{"compound": "Nb₂W₃Mo₄", "space_group": "P3̄m1, #164", "method": "PET-MAD-S 1.6 (machine-learned potential)", "formation energy [eV/atom]": -0.07}